{"formula": "D019 WIr3", "sg": "P6_3/mmc", "case": "Cu_{W} defect, 1-in-6 replacement", "xc": "DFT-r2SCAN", "lattice constant a [Å]": 5.488, "lattice constant c [Å]": 4.398, "mean distance from the doped site to its 12 nearest neighbours [Å]": 2.741, "change in volume per atom [%]": -0.737}
{"formula": "SrMg2Au", "sg": "Cmcm", "case": "La_{Sr} defect, 1-in-8 replacement", "xc": "DFT-r2SCAN", "lattice constant a [Å]": 4.427, "lattice constant b [Å]": 11.24, "lattice constant c [Å]": 8.350, "mean distance from the doped site to its 13 nearest neighbours [Å]": 3.511, "change in volume per atom [%]": -1.071}
{"formula": "MgCd3Hg2Te6", "sg": "P1", "case": "P substituting for Te (site 1 of 6), 1 in 12", "xc": "DFT-r2SCAN", "lattice constant a [Å]": 4.588, "lattice constant b [Å]": 7.924, "lattice constant c [Å]": 12.11, "mean distance from the doped site to its 4 nearest neighbours [Å]": 2.507, "change in volume per atom [%]": -2.997}
{"formula": "LaY3Pd12", "sg": "P4/mmm", "xc": "DFT-r2SCAN", "lattice constant a [Å]": 4.123, "lattice constant c [Å]": 16.47}
{"formula": "Pb4Sn4S7Se", "sg": "Pm", "xc": "DFT-PBEsol", "lattice constant a [Å]": 8.260, "lattice constant b [Å]": 4.127, "lattice constant c [Å]": 11.73}
{"formula": "TaNb2WCo8", "sg": "P3m1", "case": "V substituting for Nb (next to 12 Co, 1 Nb and 3 W), 1 in 6", "xc": "DFT-r2SCAN", "lattice constant a [Å]": 4.682, "lattice constant c [Å]": 7.653, "mean distance from the doped site to its 16 nearest neighbours [Å]": 2.736, "change in volume per atom [%]": -0.845}
{"formula": "SnS", "sg": "P4/m", "case": "Sb_{S} defect (site 1 of 2), 1-in-16 replacement", "xc": "rVV10", "lattice constant a [Å]": 10.85, "lattice constant c [Å]": 3.950, "mean distance from the doped site to its 3 nearest neighbours [Å]": 3.012, "change in volume per atom [%]": 0.657}
{"formula": "K4PtP2", "sg": "R-3m", "xc": "DFT-r2SCAN", "lattice constant a [Å]": 5.541, "lattice constant c [Å]": 26.61}
{"formula": "CsCl-type RhIn", "case": "Pb_{In} defect, 1-in-16 replacement", "xc": "DFT-r2SCAN", "lattice constant a [Å]": 3.212, "mean distance from the doped site to its 8 nearest neighbours [Å]": 2.782, "change in volume per atom [%]": 0.741}
{"formula": "Ru", "sg": "Fm-3m", "case": "Cu substituting for Ru, 1 in 27", "xc": "DFT-r2SCAN", "lattice constant a [Å]": 3.780, "mean distance from the doped site to its 12 nearest neighbours [Å]": 2.703, "change in volume per atom [%]": -0.324}
{"formula": "chalcopyrite AgAlS2", "sg": "I-42d", "case": "substitutional vanadium on the Al site, 1-in-8 replacement", "xc": "DFT-r2SCAN", "lattice constant a [Å]": 5.724, "lattice constant c [Å]": 10.41, "mean distance from the doped site to its 4 nearest neighbours [Å]": 2.305, "change in volume per atom [%]": 0.371}
{"formula": "Co2AlSi2", "sg": "P-3m1", "case": "Tl_{Al} defect, 1-in-6 replacement", "xc": "DFT-r2SCAN", "lattice constant a [Å]": 3.952, "lattice constant c [Å]": 4.588, "mean distance from the doped site to its 6 nearest neighbours [Å]": 2.474, "change in volume per atom [%]": 3.114}